r2SCAN meta-GGA gives Ag4O3 (C2/c) a nearest neighbours (Ag–O) of 2.07 Å. r²SCAN+rVV10 gives C9H11BrN2O4 (P2_1) a nearest neighbours (H–Br) of 2.16 Å. r²SCAN+rVV10 gives Rb2GeTeS2 (C2/m) a nearest neighbours (Ge–S) of 2.16 Å, a nearest neighbours (Ge–Te) of 2.52 Å and a nearest neighbours (Rb–S) of 3.25 Å. r2SCAN meta-GGA gives Zr2MnSi2 (C2/m) a nearest neighbours (Mn–Si) of 2.35 Å, a nearest neighbours (Si–Si) of 2.39 Å and a nearest neighbours (Zr–Si) of 2.74 Å. r2SCAN meta-GGA predicts that LaPt3Ga6 (P2_1/m) has a nearest neighbours (Pt–Ga) of 2.50 Å, a nearest neighbours (Ga–Ga) of 2.60 Å and a nearest neighbours (La–Ga) of 3.11 Å. r2SCAN meta-GGA predicts that YRuBN (P4/nmm) has a nearest neighbours (B–N) of 1.48 Å, a nearest neighbours (Ru–B) of 2.23 Å and a nearest neighbours (Y–N) of 2.32 Å. r²SCAN+U gives CuCoAlO4 (P4_122) a nearest neighbours (Al–O) of 1.89 Å, a nearest neighbours (Co–O) of 1.90 Å and a nearest neighbours (Cu–O) of 1.94 Å. r2SCAN meta-GGA predicts that MoNiSi (Pnma) has a nearest neighbours (Ni–Si) of 2.26 Å and a nearest neighbours (Mo–Si) of 2.56 Å.